Zr3S4Se2 in P-3m1, vanadium replacing Zr (next to 6 S), 8.33% V doping / r2SCAN+D3(BJ) (remark: doubtful: the moment doesn't fit the electron count, so bands are partly filled on this k-mesh) / net spin moment of the cell: 1.101 μB / largest spin moment on one atom: 1.276 μB
Ag11CuSn3Sb in Pmm2, neutral Sb-on-Sn antisite defect (next to 11 Ag and 1 Cu), 32-atom supercell, referenced to the pure elements / DFT (LDA) (remark: doubtful: it includes the strain energy of another functional's geometry) / formation energy: 0.23 eV
Ir7Co in Fm-3m, Mn replacing Co, 1 in every 4 substituted / MACE-MPA-0 (machine-learned potential) / substitution energy: -0.82 eV
Al7P4As2Sb in R3m, neutral missing P atom (site 3 of 4), 56-atom supercell, referenced to the pure elements / DFT-PBEsol / formation energy: 3.59 eV
A15 W3Si, neutral H interstitial, 32-atom host supercell / HISS / density of states within about 0.4 eV of the Fermi level: 0.339 states/eV per atom
Cu4GaFe3S8 in C2 / MACE-MPA-0 (machine-learned potential) (remark: not the ground state) / elastic Debye temperature: 253.7 K
AgInPtO4 in Imma, Ni substituting for Ag, 1 in 4 / DFT-r2SCAN (remark: doubtful: the moment doesn't fit the electron count, so bands are partly filled on this k-mesh) / net spin moment of the cell: 1.5 μB / largest spin moment on one atom: 1.512 μB
(010) Mg2TaN3 surface in C2/m, 13.9 Å thick film / DFT-HSE06 / calculated smallest direct gap: 1.168 eV
AuAg12Sn3 in Amm2, Ga replacing Sn (site 1 of 2), 1 in every 6 substituted / r2SCAN+SOC / density of states within about 0.4 eV of the Fermi level: 0.285 states/eV per atom
(11-20) CoRhF6 surface in R-3, 12.4 Å thick film / r2SCAN+rVV10 / ionization energy: 7.74 eV
(11-20) TlCdAsBr6 surface in P312, 3.5 Å thick film / DFT-HSE06 / surface energy: 0.09 J/m²
Cd2PbGeP4 in I-4 / DFT-r2SCAN / bulk modulus: 64 GPa
2H-cadmium(II) iodide in P-3m1, 2D sheet, layer count 4 / rev-vdW-DF2 / electron affinity: 4.19 eV
MgLaYAl in F-43m / DFT-PBEsol / density of states within about 0.4 eV of the Fermi level: 0.704 states/eV per atom
Ca6SeTe5 in C2/m / MACE-MPA-0 (machine-learned potential) / shear modulus (Hill average): 25.81 GPa / Young's modulus (Hill average): 62.71 GPa / Poisson's ratio (Hill average): 0.215 / longitudinal speed of sound in a polycrystal: 4.125 km/s / transverse speed of sound in a polycrystal: 2.485 km/s / elastic Debye temperature: 258.5 K
(110) HfPd4Zn5 surface in P4/mmm, 8.7 Å thick film / DFT-r2SCAN / work function: 4.54 eV